Computed values

compound & case & method & remark & standard deviation of the whole ESR pattern from In, Ga and H hyperfine splittings [mT] & standard deviation of the whole ESR pattern from In, Ga and H hyperfine splittings (without the nucleus that adds most) [mT] & participation ratio of the spin (as a share of a cell of about 170 atoms) \\
\hline
non-crystalline InGaZnO$_{4}$ formed by cooling at 3 kelvin per picosecond & O vacancy (charge +1; the missing O was bonded to 1 Ga and 2 Zn; nearest metals Ga at 1.8 Å, Zn at 2.1 Å, Zn at 2.1 Å, Zn at 3.2 Å and Zn at 3.5 Å) & r²SCAN & not checked against measurements; a learned potential made the glass; this form is never the stable one in HSE06 & 89.1 & 10.9 & 0.035 \\
amorphous mixed oxide of indium, gallium and zinc in the atomic proportions 1:2:1 & interstitial H (charge 0; as H on metal; nearest metals Zn at 1.7 Å, Ga at 2.5 Å, Ga at 2.8 Å, Ga at 2.9 Å and In at 2.9 Å) & r²SCAN & not checked against measurements; a learned potential made the glass; this form is never the stable one in HSE06 & 18.3 & 3.5 & 0.034 \\